DFT results

Formula, Case, Theory, Remark, Bader electron transfer from the defect to the electrode, Bader charge of the Al atom [e]
Al on Hf's site in a stack of amorphous HfO2 and amorphous SiO2 between TiN(001) electrodes with 1.7 more O per nm², "5.8 Å from the electrode's outer plane at interface 1 (with the amorphous HfO2), in the amorphous HfO2, at a site bonded to 7 O, 8.6×10¹³ per cm²", LAK, one site in one model, -0.51, 2.58